DFT results

wurtzite GaN with La on 33.3% of the cation sites ((0001) film at -3% biaxial strain, one quasi-random Ga32La16N48 cell) was studied in PBEsol (remark: not checked against measurements), where its unit-cell dimension a equals 3.328 angstrom and its lattice constant c equals 5.659 angstrom.

Within LDA, Mg/V co-substituted wurtzite AlN with cation-site fractions of 8.33% Mg and 4.17% V (zero pressure, one Al42Mg4V2N48 SQS) (remark: not checked against measurements) is found to have a unit-cell dimension a of 3.113 angstrom and a lattice constant c of 4.956 angstrom.

Within PBEsol, vacancy-compensated Hf-doped rocksalt GaN (Hf on 12.5% and vacancies on 4.17% of all cation sites) (zero pressure, one Ga40Hf6N48 SQS) (remark: not checked against measurements) is found to have a unit-cell dimension a of 4.281 angstrom.

wurtzite GaN with B on 8.33% of the cation sites ((0001) film at +3% biaxial strain, one quasi-random Ga44B4N48 cell) was studied in r2SCAN+rVV10 (remark: not checked against measurements), where its unit-cell dimension a equals 3.219 angstrom and its lattice constant c equals 5.019 angstrom.

layered hexagonal (held flat) GaN with Mg on 25% of the cation sites and Zr on 25% of the cation sites (stress-free, one quasi-random Ga24Mg12Zr12N48 cell) was studied in PBEsol (remark: not checked against measurements), where its unit-cell dimension a equals 3.508 angstrom and its lattice constant c equals 4.548 angstrom.

Within r2SCAN+rVV10, rutile TiO2 with 2 La for Ti and 1 O vacancy in 12 formula units (lowest arrangement found, stress-free, space group P1, the ideal rutile cell's axes a ≤ b) (remark: not checked against measurements; the rutile cell is probably only metastable; the rutile cell is partly reconstructed; the rutile cell can't hold a distortion that may lower it) is found to have a length of lattice vector a of 4.503 angstrom, a unit-cell dimension b of 4.707 angstrom, a lattice parameter c of 3.222 angstrom, a cell volume divided by the number of formula units of 33.95 Å³ and a maximum angular distortion of the unit cell from 90° of 4.9 degrees.

Within PBEsol, Zr-alloyed polar Pca2₁ HfO2 with Zr on 25% of cation sites (zero pressure, one Hf24Zr8O64 SQS) is found to have a unit-cell dimension a of 5.235 angstrom, a cell length b of 5.026 angstrom and a lattice constant c of 5.049 angstrom.

perovskite SrTiO3 with 2 Al for Ti and 1 O vacancy in 8 formula units (lowest arrangement found, stress-free, space group Amm2, pseudocubic axes a ≤ b ≤ c) was studied in PBEsol (remark: not checked against measurements), where its length of lattice vector a equals 3.852 angstrom, its unit-cell dimension b equals 3.852 angstrom, its lattice parameter c equals 3.889 angstrom, its cell volume divided by the number of formula units equals 57.71 Å³ and its mean interoctahedral B–X–B bond angle equals 171.4 degrees.

Within r2SCAN, rock salt GaN with Hf on 18.8% of the cation sites and compensating vacancies on 6.25% of the cation sites (stress-free, one quasi-random Ga36Hf9N48 cell) (remark: not checked against measurements) is found to have a unit-cell dimension a of 4.322 angstrom.

Within r2SCAN, C14 YOs2 [P63/mmc, #194] is found to have a length of lattice vector a of 5.276 angstrom and a lattice parameter c of 8.898 angstrom. In experiments on it, a = 5.307, c = 8.786 Å (MgZn2 type (C14)).

Au [Fm-3m, #225] was studied in RPBE, where its length of lattice vector a equals 4.200 angstrom. When it is measured, a = 4.079 Å (fcc, 298 K, X-ray diffraction).

Within r2SCAN+rVV10, perovskite SrTiO3 with 7 Ti replaced by Zr in a supercell of 8 formula units (unstressed P-1 structure, one quasi-random configuration, a ≤ b ≤ c in pseudocubic notation) (remark: not checked against measurements) is found to have a length of lattice vector a of 4.072 angstrom, a unit-cell dimension b of 4.076 angstrom, a lattice parameter c of 4.079 angstrom, a cell volume divided by the number of formula units of 67.71 Å³, a mean interoctahedral B–X–B bond angle of 157.4 degrees and a maximum angular distortion of the unit cell from 90° of 0.2 degrees.

Within PBEsol, scandium-doped GaN, rocksalt phase, doping level 25% of cation sites (zero pressure, one Ga36Sc12N48 SQS) is found to have a unit-cell dimension a of 4.292 angstrom.

an anatase TiO2 supercell of 8 formula units with 2 Ti replaced by Mg and 2 O vacancies (relaxed to zero stress, lowest-energy configuration sampled, SG P21, axes as in ideal anatase, a ≤ b) was studied in PBEsol (remark: not checked against measurements; the anatase cell is probably only metastable; the anatase cell is partly reconstructed), where its length of lattice vector a equals 3.448 angstrom, its unit-cell dimension b equals 3.827 angstrom, its lattice parameter c equals 10.169 angstrom, its cell volume divided by the number of formula units equals 33.53 Å³ and its maximum angular distortion of the unit cell from 90° equals 2.2 degrees.

Gd-substituted polar orthorhombic Hf0.5Zr0.5O2 with Gd on 6.25% of cation sites and 1.56% of the O sites vacant to compensate it ((001) film, in-plane biaxial strain -3%, a single quasi-random Hf15Zr15Gd2O63 configuration) was studied in LDA (remark: not checked against measurements), where its unit-cell dimension a equals 5.056 angstrom, its cell length b equals 4.865 angstrom and its lattice constant c equals 5.160 angstrom.

Ca-substituted polar orthorhombic HfO2 with Ca on 3.12% of cation sites and 1.56% of the O sites vacant to compensate it ((111) film, in-plane biaxial strain 0%, a single quasi-random Hf31CaO63 configuration) was studied in r2SCAN+rVV10 (remark: not checked against measurements), where its unit-cell dimension a equals 5.235 angstrom, its cell length b equals 5.025 angstrom and its lattice constant c equals 5.063 angstrom.

orthorhombic Pca2_1 HfO2:Y (6.25% of cation sites) with compensating vacancies on 1.56% and additional uncompensated vacancies on 3.12% of the O sites (zero pressure, one Hf30Y2O61 SQS) was studied in HSE06 (remark: not checked against measurements; an electronic state is unsure), where its unit-cell dimension a equals 5.251 angstrom, its cell length b equals 5.052 angstrom and its lattice constant c equals 5.076 angstrom.

the ferroelectric orthorhombic phase of ZrO2 with 12.5% Ce on cation sites, the dopants filling neighbouring cation layers perpendicular to [100] one after another (unstrained Zr28Ce4O64 supercell) was studied in r2SCAN+rVV10, where its unit-cell dimension a equals 5.311 angstrom, its cell length b equals 5.113 angstrom and its lattice constant c equals 5.130 angstrom.

Within r2SCAN, YGa6 [P4/nbm] is found to have a length of lattice vector a of 5.932 angstrom and a lattice parameter c of 7.504 angstrom. When YGa6 (P4/nbm) is measured, a = 5.947, c = 7.549 Å (Ga6Pu type).

Zn/Hf co-substituted wurtzite GaN with cation-site fractions of 16.7% Zn and 16.7% Hf (zero pressure, one Ga32Zn8Hf8N48 SQS) was studied in r2SCAN+rVV10 (remark: not checked against measurements), where its unit-cell dimension a equals 3.259 angstrom and its lattice constant c equals 5.213 angstrom.

Within PBEsol, wurtzite AlN with Sc on 33.3% of the cation sites (stress-free, one quasi-random Al32Sc16N48 cell) is found to have a unit-cell dimension a of 3.268 angstrom and a lattice constant c of 4.976 angstrom.

Within PBEsol, Mg/Ti co-doped zinc-blende AlN (8.33% Mg and 8.33% Ti, as fractions of cation sites) (zero pressure, one Al40Mg4Ti4N48 SQS) (remark: not checked against measurements) is found to have a unit-cell dimension a of 4.419 angstrom.

Within r2SCAN, wurtzite Ga0.75Sc0.25N doped with 8.33% B on the cation sites (zero pressure, one Ga32Sc12B4N48 SQS) (remark: not checked against measurements) is found to have a unit-cell dimension a of 3.255 angstrom and a lattice constant c of 5.141 angstrom.

Within LDA, rutile TiO2 with 1 Ti replaced by Sn in a supercell of 8 formula units (P1 structure, (101) film constrained to the SnO2 lattice, directions refer to the ideal rutile unit cell) (remark: not checked against measurements; for one orientation of the dopants) is found to have a length of lattice vector a of 4.719 angstrom, a unit-cell dimension b of 4.724 angstrom, a lattice parameter c of 2.930 angstrom, a cell volume divided by the number of formula units of 32.60 Å³ and a maximum angular distortion of the unit cell from 90° of 3.4 degrees.

Within HSE06, Zn/Sn co-substituted wurtzite GaN with cation-site fractions of 4.17% Zn and 4.17% Sn (zero pressure, one Ga44Zn2Sn2N48 SQS) (remark: not checked against measurements) is found to have a unit-cell dimension a of 3.201 angstrom and a lattice constant c of 5.201 angstrom.

Within r2SCAN+rVV10, wurtzite GaN in which Zn replaces 4.17% of the cations and O replaces 4.17% of the anions (zero pressure, one Ga46Zn2N46O2 SQS) (remark: not checked against measurements) is found to have a unit-cell dimension a of 3.180 angstrom and a lattice constant c of 5.177 angstrom.

zinc blende Ga0.75Sc0.25N doped with 12.5% Lu on the cation sites (zero pressure, one Ga30Sc12Lu6N48 SQS) was studied in PBEsol (remark: not checked against measurements), where its unit-cell dimension a equals 4.658 angstrom.

wurtzite AlN doped with 8.33% Ga on the cation sites (zero pressure, one Al44Ga4N48 SQS) was studied in PBEsol, where its unit-cell dimension a equals 3.118 angstrom and its lattice constant c equals 5.004 angstrom.

Gd-substituted Ga0.75Sc0.25N in the layered hexagonal phase, kept flat, with Gd at 12.5% cation-site occupancy (zero pressure, one Ga30Sc12Gd6N48 SQS) was studied in r2SCAN (remark: not checked against measurements), where its unit-cell dimension a equals 3.507 angstrom and its lattice constant c equals 4.692 angstrom.

Within PBEsol, anatase-phase TiO2 with 1 Pb substituted for Ti and 1 O atom removed in a cell of 12 formula units (relaxed to zero stress, lowest-energy configuration sampled, SG P1, axes as in ideal anatase, a ≤ b) (remark: not checked against measurements; the anatase cell is partly reconstructed) is found to have a length of lattice vector a of 3.481 angstrom, a unit-cell dimension b of 3.725 angstrom, a lattice parameter c of 10.835 angstrom, a cell volume divided by the number of formula units of 35.10 Å³ and a maximum angular distortion of the unit cell from 90° of 2.5 degrees.

Within LDA, the rutile phase of TiO2 ((110) film at +2% biaxial strain, space group Ima2, the ideal rutile cell's axes a ≤ b) (remark: not checked against measurements) is found to have a length of lattice vector a of 4.575 angstrom, a unit-cell dimension b of 4.575 angstrom, a lattice parameter c of 2.977 angstrom, a cell volume divided by the number of formula units of 31.15 Å³ and a maximum angular distortion of the unit cell from 90° of 1.7 degrees.

TiRhSi [Pnma, #62] (b is the shortest and c the longest lattice vector) was studied in r2SCAN, where its length of lattice vector a equals 6.254 angstrom, its unit cell dimension b equals 3.805 angstrom and its lattice parameter c equals 7.224 angstrom.